First-principles data

Pt2CuGe in I4/mmm, No. 139; r²SCAN; density 15.40 g/cm³; cohesive energy 5.04 eV/atom; states at Fermi level 0.341 per eV per atom
Ag2InAs in F-43m, No. 216; r2SCAN+rVV10; density 8.62 g/cm³; energy above competing phases 340 meV/atom; cohesive energy 2.85 eV/atom; states at Fermi level 0.16 per eV per atom